Computed values

According to r2SCAN on r2SCAN+rVV10 geometries, a C atom (in C4H11O2Si; bonded to 3 H and C) of the adsorbed product of the step O-Si(nPr)(OMe)2* + H2O → O-Si(nPr)(OH)(OMe)* + MeOH (earlier: Si(nPr)(OMe)3 binds at O-H and loses OMe as MeOH) on α-cristobalite SiO2(101) with 4.9 single silanols per nm² (coverage 0.61 per nm²) (remark: the product may have lower forms) has a ground-state partial charge on C from Bader analysis of 0.04 e, a Bader atomic charge q(C) in the core-hole final state, hole charge counted of -1.10 e and a number of electrons gained by the adsorbate on core-hole formation from Bader analysis, which overestimates the charge transfer of 0.05.